First-principles data

Mo(110) with a (2×1) array of threefold-coordinated O adatoms at a coverage of 0.5 ML, reaction [C6H6N]* + MoO2Cl2 → Cl* + [C6H6N]MoO2Cl at a full inhibitor layer of aniline (bound by aniline → C6H6N* + ½ H2; 3.9 per nm²), less one molecule per cell,, in-plane cell area 1.82 nm² by r²SCAN+rVV10 (remark: not checked against measurements) → overall reaction energy, separated reactants to separated products 0.44 eV
bare TiN(100), tris(cyclopentadienyl)lanthanum adsorbed, 1.16 nm² cell by transition-state theory on rev-vdW-DF2//r²SCAN+rVV10 (remark: not checked against measurements) → activation energy of non-dissociative desorption at 250 °C (Arrhenius) 0.91 eV, log10 of the rate constant for non-dissociative desorption in s⁻¹ at 150 °C 7.6, log10 of the rate constant for non-dissociative desorption in s⁻¹ at 250 °C 9.7, log10 of the rate constant for non-dissociative desorption in s⁻¹ at 350 °C 11.1, log10 of the rate constant for non-dissociative desorption in s⁻¹ at 450 °C 12.1
amorphous HfO2 film surface with an areal OH density of 6.7/nm², reaction [C6H5N]H* + LaCp3 → [C6H5N]La(C5H5)2* + CpH (LaCp3 = tris(cyclopentadienyl)lanthanum) at a full inhibitor layer of aniline (bound by aniline + OH* → C6H6N* + H2O; 4.2 per nm²), less one molecule per cell,, at a gas pressure of 10 Pa, in a 1.19 nm² simulation cell by transition-state theory on r²SCAN+rVV10 (remark: not checked against measurements; one patch of a glass that a learned potential made; with estimated vibrations) → base-10 logarithm of the per-site net rate in s⁻¹ at 150 °C, assuming no competing reactions -12.9, base-10 logarithm of the per-site net rate in s⁻¹ at 250 °C, assuming no competing reactions -11.0, base-10 logarithm of the per-site net rate in s⁻¹ at 350 °C, assuming no competing reactions -9.6
amorphous Al2O3 film surface with an areal OH density of 7.2/nm², MoO2Cl2 adsorbed on a full inhibitor layer of butylsilane (bound by SiH3(nBu) + H* → SiC4H11* + H2; 2.7 per nm²), in-plane cell area 1.11 nm² by transition-state theory on rev-vdW-DF2//r²SCAN+rVV10 (remark: not checked against measurements; one patch of a glass that a learned potential made; the slab has a lower form; with estimated vibrations) → log10 of the rate constant for non-dissociative desorption in s⁻¹ at 250 °C 12.1
bare (0001) face of ruthenium, reaction Cu(hfac)2 → C10HCuF12O4* + H* (by C-H scission; Cu(hfac)2 = bis(hexafluoroacetylacetonato)copper) at a full inhibitor layer of (dimethylamino)trimethylsilane (bound by SiMe3(NMe2) → SiC5H14N* + ½ H2; 1.9 per nm²), in-plane cell area 1.57 nm² by r²SCAN+rVV10 (remark: an unconfirmed saddle; the inhibitors move aside, over an unknown barrier) → q_Bader of the reacting Ru atom at the transition state 0.09 e, q_Bader of the reacting C atom at the transition state -0.28 e, q_Bader of the reacting H atom at the transition state -0.06 e
bare (111) face of copper, hydridodimethylaluminium adsorbed on a full inhibitor layer of butanethiol (bound by BuSH → C4H9S* + ½ H2; 6.1 per nm²), less one molecule per cell,, in-plane cell area 1.48 nm² by transition-state theory on rev-vdW-DF2//r²SCAN+rVV10 (remark: not checked against measurements; with estimated vibrations) → activation energy of non-dissociative desorption at 250 °C (Arrhenius) 1.22 eV, log10 of the rate constant for non-dissociative desorption in s⁻¹ at 150 °C 1.7, log10 of the rate constant for non-dissociative desorption in s⁻¹ at 250 °C 4.5, log10 of the rate constant for non-dissociative desorption in s⁻¹ at 350 °C 6.4
amorphous TiO2 film surface with an areal OH density of 4.1/nm², reaction Ru(acac)2(CO)2 → RuC12H14O6* (in which its C bonds to the surface's O; Ru(acac)2(CO)2 = bis(acetylacetonato)dicarbonylruthenium), in-plane cell area 1.46 nm² by r²SCAN+rVV10 (remark: this method missed its lab check on barriers; one patch of a glass that a learned potential made) → apparent activation energy relative to the separated reactants -0.17 eV
bare (110) face of tungsten, HfI4 adsorbed on a full inhibitor layer of butanethiol (bound by BuSH → C4H9S* + ½ H2; 6.1 per nm²), less one molecule per cell,, in-plane cell area 1.48 nm² by r²SCAN+rVV10 (remark: the reference layer relaxed to a lower form) → d(I_mol···H_inh), shortest 3.11 Å, height of the precursor's Hf relative to the undisturbed layer's topmost non-H atom 3.0 Å, net Bader charge of the adsorbed molecule -0.13 e
amorphous SiO2 film surface with an areal OH density of 4.1/nm², reaction O-H* + Mn(iPr-amd)2 → O-Mn(iPr-amd)* + HiPr-amd (Mn(iPr-amd)2 = bis(N,N'-diisopropylacetamidinato)manganese) at a full inhibitor layer of (dimethylamino)trimethylsilane (bound by SiMe3(NMe2) + H* → SiC3H9* + C2H7N; 2.8 per nm²), at a gas pressure of 10 Pa, in a 1.45 nm² simulation cell by transition-state theory on optB88-vdW//r²SCAN+rVV10 (remark: not checked against measurements; a higher saddle may lie on the way; one patch of a glass that a learned potential made; the slab has a lower form; with estimated vibrations) → base-10 logarithm of the per-site net rate in s⁻¹ at 150 °C, assuming no competing reactions -30.2, base-10 logarithm of the per-site net rate in s⁻¹ at 250 °C, assuming no competing reactions -25.8, base-10 logarithm of the per-site net rate in s⁻¹ at 350 °C, assuming no competing reactions -22.7
(0001) surface of β-Si3N4 bearing 6.0 chlorine atoms and 6.0 NH groups per square nanometer, reaction MoF6 → MoF5(Cl)* + F* (in which the surface's Si-Cl bond parts, with what it took from the surface in brackets), in-plane cell area 1.50 nm² by optB88-vdW//r²SCAN+rVV10 (remark: r2SCAN+rVV10 missed its lab check on barriers) → reaction barrier from the adsorbed state 1.72 eV, apparent activation energy relative to the separated reactants 1.42 eV
(2×1)-reconstructed Ge(100) with each dimer atom capped by a single H compared with amorphous SiO2 bearing 4.1 OH/nm², initial uptake of SiCl4 with no inhibitor, under 10 Pa of precursor by transition-state theory on rev-vdW-DF2//r²SCAN+rVV10 (no better than guessing on published processes) (remark: this method missed its lab check on sticking probabilities; first steps on ideal surfaces, not a film's selectivity; one patch of a glass that a learned potential made; the limits are for a further step that takes 1 s or no time; the reference surface relaxed to a lower form; the slab has a lower form; this approach missed its lab check on selectivity) → log10 relative uptake rate (H-terminated Ge vs. SiO2, 400 °C, lower limit) -4.4, log10 relative uptake rate (H-terminated Ge vs. SiO2, 500 °C, lower limit) -3.7, log10 relative uptake rate (H-terminated Ge vs. SiO2, 600 °C, lower limit) -3.2, log10 uptake rate ratio (H-terminated Ge/SiO2, 400 °C, upper bound) -2.7, log10 uptake rate ratio (H-terminated Ge/SiO2, 500 °C, upper bound) -2.2, log10 uptake rate ratio (H-terminated Ge/SiO2, 600 °C, upper bound) -1.9
bare CoSi2(111) with the surface stacking sequence Si/Co/Si, inhibitor layer of aniline (bound by aniline → C6H6N* + H*), in-plane cell area 1.10 nm² by optB88-vdW//r²SCAN+rVV10 (remark: r2SCAN+rVV10 missed its lab check on layers' densities and losses) → maximum coverage before sites run out or added molecules gain over 0.6 eV less than the first 4.6 molecules per nm²